Computed values

According to B3LYP-D4/C-PCM, the second intermediate in the aqueous cleavage of the Ge-O bond of Ge(OH)3-OGe(OH)3 (a cluster model of GeO2) by acid hydrolysis with H3O⁺ (1 further explicit water, etchant at 1 mol/L, associative path; at this point: adduct) has an internuclear distance of the scissile Ge–O bond to the leaving group of 1.945 Å.

According to B3LYP-D4/C-PCM, TS2 for Ge–O cleavage in Ge(OH)-OGeOH (GeO cluster model) by HF + H3O⁺ in water (3 further explicit waters, etchant at 1 mol/L, its parts already together, associative path; at this point: Ge-F forms, Ge-O breaks and H transfer) has an internuclear distance of the scissile Ge–O bond to the leaving group of 1.834 Å, an absolute value of the imaginary frequency of 172 1/cm, a length of the forming Ge–F bond of 2.318 Å and a bond angle between the attacking and departing groups of 87 °.

At the B3LYP-D4/C-PCM level, the third intermediate in breaking the Ge-O bond of the GeO2 model cluster Ge(OH)F2-OGe(OH)3 with HF2⁻ ions in water (3 further explicit waters, etchant at 1 mol/L, associative path; at this point: adduct) shows an internuclear distance of the scissile Ge–O bond to the leaving group of 1.799 Å.

At the B3LYP-D4/C-PCM level, the first saddle point along the Ge–O bond-breaking path for Ge(OH)3-OGe(OH)3 (GeO2 cluster model) + H2O in the aqueous phase (1 further explicit water, in pure water, associative path; at this point: Ge-O forms) shows an internuclear distance of the scissile Ge–O bond to the leaving group of 1.781 Å, an absolute value of the imaginary frequency of 57 1/cm, a length of the forming Ge–O bond of 2.519 Å and a bond angle between the attacking and departing groups of 77 °.